Calculated properties

Within vdW-DF-cx, a two-dimensional crystal of InGaSSe (remark: doubtful) is found to have an E_vac − E_CBM of 4.85 eV.
Within PBE, Fe2SSe [P21/m] (-3% uniaxial strain along [100], other dimensions held) is found to have a calculated band-gap energy of 0.00 eV.
Within rVV10, rhombohedral SnCdSeTe [R3m] (on the lattice of SnGeSeTe) (remark: without LO-TO splitting) is found to have a highest phonon wavenumber at q = 0 (without LO–TO splitting) of 133 cm⁻¹.
Within PBEsol, monoclinic SrCaCd4Bi4 [P2/m] is found to have a volume of 30.7 Å³ per atom.